DFT results

With PBEsol, we obtain for monoclinic BeCd3Se2Te2 [C2] an average distance from Be to its 4 nearest neighbors of 2.346 angstrom and an average distance from Cd to its 4 nearest neighbors of 2.721 angstrom.
With PBEsol, we obtain for monoclinic CsBe2Cl5 [C2] an average distance from Be to its 4 nearest neighbors of 2.028 angstrom.